{"compound": "diamond cubic Si", "system": "scandium substitutional, charge 0, spin 1/2, about Cs symmetry, nucleus: Si with 4 Si at 2.35 to 2.36 Å, 7.19 Å from the atom with the most spin", "method": "PBEsol on HSE06 geometries", "remark": "sensitive to the k-mesh; the isotropic part lacks core polarization", "²⁹Si Fermi contact term [MHz]": -3.04, "axial component b of the ²⁹Si hyperfine tensor (A∥ = a + 2b) [MHz]": -1.29}